Simulation summary

formula, space group, system, method, remark, result
wurtzite GaN, -, "H_i-V_Ga, charge -1, spin 1/2, about C1 symmetry, nucleus: N with 3 Ga at 1.93 to 1.94 Å, with the most spin", PBEsol on HSE06 geometries, -, a_iso(¹⁴N) 21.9 MHz; ¹⁴N anisotropic hyperfine constant b (A∥ = a + 2b) 27.4 MHz; ¹⁴N quadrupole coupling constant e²qQ/h 2.20 MHz; Voronoi spin population of the atom 0.601 electrons
beta-Si3N4, P63/m, "Cr on Si's site, charge 0, spin 1, about Cs symmetry, nucleus: N with 2 Si at 1.73 Å and 1 Cr at 1.79 Å, 1.79 Å from the atom with the most spin", DD-PBE0 on HSE06 geometries, -, a_iso(¹⁴N) -5.66 MHz; ¹⁴N anisotropic hyperfine constant b (A∥ = a + 2b) 0.61 MHz; ¹⁴N quadrupole coupling constant e²qQ/h -1.15 MHz; Voronoi spin population of the atom -0.032 electrons
wurtzite AlN, -, "N_i-H_i, charge +1, spin 1/2, about C1 symmetry, nucleus: N with 1 N at 1.34 Å and 2 Al at 1.85 to 1.86 Å, part of the defect and with the most spin", r2SCAN on HSE06 geometries, in a test radical the isotropic part was over 25% off the all-electron value, a_iso(¹⁴N) 41.8 MHz; ¹⁴N anisotropic hyperfine constant b (A∥ = a + 2b) 34.1 MHz